At the r²SCAN level, an O vacancy in amorphous InGaZnO4 (cooled at 3 K/ps) (mean over samples, Fermi level at the conduction band minimum, against ½O2) (remark: a learned potential made the glass; not checked against measurements) shows a lowest formation energy plus long-range migration barrier (charge +2) of 3.56 eV.